Simulation summary

crystal & symmetry & functional & energy of formation [eV per atom] \\
\hline
NaIn$_2$Cl$_3$ & Immm & r2SCAN & -1.3 \\